Ge [No. 227], brittle cleavage along a (100) sheet of Si solutes occupying Ge lattice sites, silicon sheet concentration 1.55/nm², equivalent to 1 in every 4 primitive planar cells, neutral supercell, split at an interlayer distance of 1.42 Å; r2SCAN meta-GGA (remark: on a k-mesh that may miss the band edges); theoretical E_g (rigid opening δ = 2.2 Å) 0.00 eV